Computed values

Pb6STe5 (P-3m1), (10-10) surface, 7.8 Å film
functional: DFT-LDA
E_vac − E_CBM: 4.2 eV

Na2Nb2Se3S (P3m1), neutral S interstitial, 32-atom cell
functional: DD-RSH-CAM
calculated largest E_g near the Fermi energy: 0.967 eV
calculated E_LUMO − E_HOMO: 0.967 eV

(010) orthorhombic Cd2SeTe2Zn surface (Cmc21, No. 36), 3.8 Å thick layer
functional: HSE06 hybrid DFT
calculated E_gap: 2.7 eV

triclinic NbTaW4 (P-1, No. 2)
functional: r2SCAN meta-GGA
shear sound speed (polycrystalline): 2.710 km s⁻¹
Debye temperature Θ_D from the average sound velocity: 354.1 K